Calculated properties

| crystal | symmetry | theory | result |
|---|---|---|---|
| Fe4 Mg1 Ni1 O8 | #160 | r2SCAN+U | zz component of the Mg electric-field-gradient tensor in its principal axis system 0.13 ×10²¹ V/m²; η$_{Q}$(Mg) 0.00; magnitude of the Mg quadrupole coupling constant 0.626 MHz; highest zero-field quadrupole resonance frequency of the Mg nuclei 0.188 MHz; zz component of the Ni electric-field-gradient tensor in its principal axis system 1.08 ×10²¹ V/m²; η$_{Q}$(Ni) 0.00 |
| YRh$_{3}$Si$_{2}$ | P6/mmm | r2SCAN | Y-4d N(E$_{F}$) per eV per Y atom 0.27; Rh-4d N(E$_{F}$) per eV per Rh atom 0.20; Si-3p N(E$_{F}$) per eV per Si atom 0.20 |
| Ag$_{2}$HgCl$_{4}$ | I-42m | r2SCAN+rVV10 shifted to the HSE06 gap | n$_{o}$(589 nm) 2.01; RI at 589 nm (along c) 2.06 |
| HfRhSi$_{2}$ | Pnma | r2SCAN | zz component of the Hf electric-field-gradient tensor in its principal axis system -7.99 ×10²¹ V/m²; η$_{Q}$(Hf) 0.19; magnitude of the Hf quadrupole coupling constant 651 MHz; highest zero-field quadrupole resonance frequency of the Hf nuclei 139 MHz; zz component of the Rh electric-field-gradient tensor in its principal axis system 1.39 ×10²¹ V/m²; η$_{Q}$(Rh) 0.81 |
| Y$_{6}$Bi$_{3}$TeSe$_{2}$ | C2/m | r2SCAN+rVV10 | G 39.9 GPa; Young's modulus (Y) 100 GPa; transverse contraction ratio 0.26; mass per unit volume 7.10 g cm⁻³; bulk modulus −V(∂P/∂V) 68.2 GPa; A^U 1.5 |
| barium tellurite | P2$_{1}$/c | r2SCAN | average electron effective mass 1.60 m_e |
| FeTcF$_{6}$ | P-1 | r2SCAN+U | mean atomic spin moment of iron including its induced spin density 4 Bohr magnetons; mean atomic spin moment of technetium including its induced spin density 3 Bohr magnetons |
| TaRu$_{2}$Pt | P4/mmm | r2SCAN | bare Drude plasma energy 5.89 eV; minimum unscreened plasma energy over polarizations 5.24 eV; energy of the lowest-lying plasmon 13.59 eV; solar absorptance of an opaque sample 38 %; visible light transmittance of a 10 nm film 10 %; width of the photon-energy range with hyperbolic dispersion 0.00 eV |
| RbCaSbBr$_{6}$ | P312 | r2SCAN+rVV10 | mean atoms-in-molecules (AIM) charge on Rb 0.86 e; mean atoms-in-molecules (AIM) charge on Ca 1.56 e; mean atoms-in-molecules (AIM) charge on Sb 1.46 e; mean atoms-in-molecules (AIM) charge on Br -0.65 e |
| Y$_{3}$ScRh | C2/m | r2SCAN | zz component of the Sc electric-field-gradient tensor in its principal axis system 2.32 ×10²¹ V/m²; η$_{Q}$(Sc) 0.68; magnitude of the Sc quadrupole coupling constant 12.4 MHz; highest zero-field quadrupole resonance frequency of the Sc nuclei 2.52 MHz; zz component of the Rh electric-field-gradient tensor in its principal axis system -25.4 ×10²¹ V/m²; η$_{Q}$(Rh) 0.12 |
| K$_{2}$NaTcO$_{4}$ | I-4 | r2SCAN | electron mass m* in the basal (ab) plane 1.7 m_e; electron effective mass m$_{e}$* along the c direction 4.1 m_e |
| ordered Ga$_{1.5}$Al$_{0.5}$Br$_{3}$ | Cmc2$_{1}$ | r2SCAN+rVV10 | formation energy from the elements -0.79 eV per atom |